At the DFT-PBEsol level, cobalt aluminide (P3m1) shows a volume of 12.3 Å³ per atom.
According to PET-OMat-S (machine-learned potential), Ti5Mn4Ru (P4/mmm) has a volume of 13.6 Å³ per atom.
According to DFT-PBEsol, ZrV3Mo2Ge4 (Amm2) has a volume of 15.0 Å³ per atom.
According to DFT-r2SCAN, WMoSi2C4 (P3m1) has a volume of 11.5 Å³ per atom.
According to DFT-PBEsol, Na3H2I (Immm) has a volume of 20.0 Å³ per atom.
At the BEEF-vdW level, LaRhGa4Ge2 (P4/mmm) shows a volume of 19.9 Å³ per atom.
At the r²SCAN+D3(BJ) level, Hf4S5SeTe2 (Pm) shows a volume of 25.2 Å³ per atom.
At the DFT (LDA) level, In3AlGa3P2As5 (Cm) shows a volume of 23.7 Å³ per atom.
According to DFT-PBEsol, LaAuAlGa5 (P4mm) has a volume of 19.7 Å³ per atom.
According to DFT-r2SCAN, ZrNbTiGe2 (Cmmm) has a volume of 17.4 Å³ per atom.
According to DFT-PBEsol, Hf3ZrNi4Ge4 (Pm) has a volume of 15.0 Å³ per atom.
According to rVV10, TeSe2 (C2) (remark: doubtful: it relaxed to a cell whose proportions differ from the given one's by over 8%) has a volume of 29.2 Å³ per atom.